Calculated properties

transition-state theory on r²SCAN+rVV10 gives the reaction O-H* + Ru(tmm)(CO)3 → O-Ru(CO)3(tmm·H)* (Ru(tmm)(CO)3 = tricarbonyl(trimethylenemethane)ruthenium) on OH-terminated α-cristobalite SiO₂(101) (single silanols, 4.9 OH/nm²) (cell footprint 1.63 nm², gas pressure set to 10 Pa) (remark: this method missed its lab check on sticking probabilities; the product can fall back, so it assumes a further step that takes 1 s; the saddle may be that of another motion) a log10 of the net rate per site in s⁻¹ at 150 °C, for this reaction in the absence of competing ones of -7.7, a log10 of the net rate per site in s⁻¹ at 250 °C, for this reaction in the absence of competing ones of -8.1, a log10 of the net rate per site in s⁻¹ at 350 °C, for this reaction in the absence of competing ones of -9.0 and a log10 of the net rate per site in s⁻¹ at 450 °C, for this reaction in the absence of competing ones of -9.7.
r²SCAN+rVV10 gives an inhibitor layer of dichlorodimethylsilane (bound by SiMe2Cl2 → SiC2H6Cl* + Cl*) on bare Cu(111) (1.48 nm² cell, 0.7 molecules per nm²) (remark: this layer may not form) a fractional surface coverage by the molecules' van der Waals spheres of 0.29, a diameter of the widest gap between adsorbed molecules of 7.1 angstrom and an average elevation of the molecules' outermost atoms above the surface of 4.1 angstrom.
transition-state theory on r²SCAN+rVV10 predicts that the reaction [C6H17N2Si]* + CoCp2 → C5H5* + [C6H17N2Si]Co(C5H5)* (CoCp2 = bis(cyclopentadienyl)cobalt) at a full inhibitor layer of bis(dimethylamino)dimethylsilane (bound by SiMe2(NMe2)2 → SiC6H17N2* + ½ H2; 1.9 per nm²) on clean (0001) surface of ruthenium (cell footprint 1.57 nm², gas pressure set to 10 Pa) (remark: not checked against measurements; from a constrained structure, not a true saddle; with estimated vibrations) has a base-10 logarithm of the Arrhenius A factor for reaction from the adsorbed precursor state in s⁻¹ at 250 °C of 11.7 and a log10(k/s⁻¹) from the adsorbed state at 250 °C of -9.5.
optB88-vdW//r²SCAN+rVV10 predicts that the reaction Si2H6 → SiH3* + SiH3* on amorphous HfO2 with 6.7 OH per nm² (1.19 nm² cell) (remark: not checked against measurements; one patch of a glass that a learned potential made; other bonds change too) has a final-state energy with products adsorbed, relative to reactants at infinite separation of -0.53 eV.
optB88-vdW//r²SCAN+rVV10 gives the reaction C2H5S2* → C2H5S* + S* at a full inhibitor layer of 1,2-ethanedithiol (bound by ethanedithiol → C2H5S2* + ½ H2; 3.4 per nm²) on clean (110) surface of tungsten (supercell area of 1.48 nm²) (remark: r2SCAN+rVV10 missed its lab check on layers' densities and losses) an energy barrier to reaction of 0.24 eV.
r²SCAN+rVV10 predicts that the reaction RuCpEt(CO)2 → Ru(C5H5)(CO)2* + Et* (RuCpEt(CO)2 = dicarbonyl(cyclopentadienyl)(ethyl)ruthenium) at a full inhibitor layer of acetic acid (bound by AcOH → C2H3O2* + ½ H2; 5.6 per nm²) on clean (100)-oriented TiN surface (supercell area of 1.78 nm²) (remark: not checked against measurements; a product has no bond to the surface, and might desorb; other bonds change too) has a final-state energy with products adsorbed, relative to reactants at infinite separation of 1.53 eV.
transition-state theory on optB88-vdW//r²SCAN+rVV10 predicts that the reaction MoCl5 → MoCl4* + Cl* at a full inhibitor layer of CF3C2H4SH (bound by CF3C2H4SH → C3H4SF3* + ½ H2; 5.9 per nm²) on clean (110) surface of molybdenum (cell footprint 1.54 nm², gas pressure set to 10 Pa) (remark: not checked against measurements; from a constrained structure, not a true saddle; the final products' energy is unknown; the top may be a constrained point on the way into the layer; with estimated vibrations) has a log10 of the net rate per site in s⁻¹ at 250 °C, for this reaction in the absence of competing ones of -52.1, a log10 of the net rate per site in s⁻¹ at 400 °C, for this reaction in the absence of competing ones of -40.7 and a log10 of the net rate per site in s⁻¹ at 550 °C, for this reaction in the absence of competing ones of -33.4.
r²SCAN+rVV10 predicts that H2 adsorbed on amorphous TiO₂ (4.1 OH nm⁻²) after the ligand exchange O-H* + RuCpEt(CO)2 → O-Ru(C₅H₅)(CO)₂* + C₂H₆ (supercell area of 1.46 nm²) (remark: one patch of a glass that a learned potential made) has a closest H···Ti contact, H of the molecule to Ti of the surface of 3.33 angstrom and a net molecular charge in the adsorbed state (Bader partitioning) of 0.00 e.
r²SCAN+rVV10 predicts that the reaction Co(C5H5)* + H2 → CoH* + CpH on Cu2O(100) with 5.6 bridging OH per nm² (a model of copper's native oxide), carrying the product of O-H* + CoCp2 → O-Co(C5H5)* + CpH (supercell area of 1.43 nm²) (remark: not checked against measurements; the precursor's own reaction is doubtful) has a final-state energy with products adsorbed, relative to reactants at infinite separation of 0.16 eV.